formula, symmetry, functional, energy of formation [eV per atom]
ordered NiGe0.5Si0.5, No. 123, GGA-PBE, -0.20